First-principles data

Calculations on InSnSb in P3m1 with DFT (r2SCAN) yield a mean atomic volume of 29.3 Å³ per atom.

Calculations on Li2Mg2TlGaO6 in C2 (under biaxial strain of +1.5% in the (001) plane) with DFT (r2SCAN) yield a ΔE vs. the undeformed cell of 4.044 meV/atom and an average in-plane normal stress (+ tensile, − compressive) of 4.253 GPa.

Calculations on Y2SiMoO8 in I-4 (-1.2% biaxial strain in the (001) plane) with DFT (r2SCAN) yield a strain perpendicular to the (001) plane of 1.006 %.

Calculations on CoSi in C2/m (on the lattice of PtSi) with LDA (VWN) yield a D(E) averaged from about 0.2 eV below to about 0.2 eV above EF of 0.817 states/eV per atom and an average electron speed at the Fermi level of 3.426 10⁵ m/s.

Calculations on NaLi2N9 in C2/m with r2SCAN+D3(BJ) yield an average electronic part of the relative permittivity of 2.614 and an isotropically averaged refractive index n(λ → ∞) of 1.617.

With hybrid DFT (HSE06), we obtain for CsRbK2Cl4 in P2/m (remark: doubtful) a reciprocal of the direction-averaged inverse hole effective mass of 1.942 mₑ.

With PET-OMAD-S (machine-learned potential), we obtain for Y2InSn in Amm2 a polycrystalline shear modulus in the Voigt-Reuss-Hill approximation of 31.66 GPa, a polycrystalline Young's modulus (Hill) of 81.31 GPa, a VRH Poisson's ratio of 0.284, a vL (polycrystal) of 4.061 km s⁻¹, a transverse elastic wave velocity in the polycrystal of 2.230 km s⁻¹ and a θD^el of 247.3 K.

With HSEsol+SOC, we obtain for Ga2InNAs2 in Imm2 a mean atomic volume of 19.4 Å³ per atom.

Calculations on Ge4RuP4 in P1 (+3% biaxial (001) strain at constant perpendicular cell length) with PET-MAD-S 1.6 (machine-learned potential) yield a lowest optical phonon frequency at Γ (imaginary shown as negative) of 127.3 cm^-1.

With MS1, we obtain for gray tin (elemental tin) (+6.75% shear deformation between [110] and [001]) a D(E) averaged from about 0.2 eV below to about 0.2 eV above EF of 0.083 states/eV per atom, a ΔE vs. the undeformed cell of 13.19 meV/atom and a shearing stress of 1.816 GPa.

Calculations on RbSrCaO6I in R3 (5 GPa) with DFT (r2SCAN) yield a computed E_gap of 3.75 eV.

With Stillinger-Weber (force field), we obtain for Cd3Hg2SeTe4 in R3m (under biaxial strain of -0.8% in the (10-10) plane) a ΔE vs. the undeformed cell of 0.980 meV/atom and an average in-plane normal stress (+ tensile, − compressive) of -0.604 GPa.